thermal ALD of CoSi2 on Si-terminated CoSi2(111) using Co(CO)3(NO), SiHCl3 and H2 in sequence, doses: 10 Pa for 2 s then 100 Pa for 10 s then 100 Pa for 10 s, with 5 s purges by a mean-field microkinetic model on r2SCAN+rVV10//rev-vdW-DF2 (worse than guessing on published processes) (remark: this model missed its lab check; the model has no sink for the precursor's carbon, so any that stays limits growth; some by-products' volatility is assumed; saturation is unsure, as dense layers rebuild the surface; no growth of CoSi2, with solid Si3N4 favoured; that may be false, as this functional puts deposition too far uphill; not yet steady) → net Co deposition per ALD cycle at 300 °C 0.071 atoms/nm², net Si deposition per ALD cycle at 300 °C 0.084 atoms/nm²
AB-type thermal ALD of Co on Co(0001) (A = Co(CO)3(NO), B = 1,3-cyclohexadiene), doses: 10 Pa for 2 s then 100 Pa for 10 s, with 5 s purges, chd: 1,3-cyclohexadiene by a mean-field microkinetic model on RPBE//rev-vdW-DF2 (worse than guessing on published processes) (remark: this model missed its lab check; the model has no sink for the precursor's carbon, so any that stays limits growth; saturation is unsure, as dense layers rebuild the surface; no growth of Co; that may be false, as this functional puts deposition too far uphill) → net Co deposition per ALD cycle at 100 °C 0.00 atoms/nm², net Co deposition per ALD cycle at 200 °C 0.042 atoms/nm², net Co deposition per ALD cycle at 400 °C 0.060 atoms/nm²